First-principles data

formula  symmetry  system  theory  remark  formation energy from the elements [eV/atom]
Sn4Si9C  Cm  -  BEEF-vdW  doubtful: it includes the strain energy of another functional's geometry  0.3
Al$_6$SbPAs$_4$  No. 8  -  LDA  doubtful: it includes the strain energy of another functional's geometry  -0.4
ordered Sn$_{0.8}$Ge$_{0.2}$S$_{0.8}$Se$_{1.2}$  No. 8  free-standing 2D crystal, 1 layer  rVV10  -  -0.2
ordered In$_{0.8}$Ga$_{0.2}$As$_{0.8}$Sb$_{0.2}$  No. 44  -  r²SCAN  -  -0.3